DFT results

According to DFT (r2SCAN), C4 Ge1 Pb5 in I$\bar{4}$m2 (biaxially strained by +1% in the (001) plane) has a relative change in the (001) interplanar spacing of -0.979 %.
According to hybrid DFT (HSE06), Al3 N1 P2 in P3m1 (at a pressure of 20 GPa) has a V/N of 14.6 Å^3/atom.
According to DFT (r2SCAN), InBiO4 in Cmmm (-1.5% biaxial strain in the (001) plane) has a longest O bond length in the first coordination shell of 2.150 Å and a relative change in the (001) interplanar spacing of 1.199 %.
At the SCAN+rVV10 level, Ag1 Al1 La1 Y1 in P4mm shows a density of electronic states g(E) within roughly 0.2 eV on either side of the Fermi level of 0.671 states/eV per atom and a ⟨v$_{F}$⟩ of 3.451 10⁵ m/s.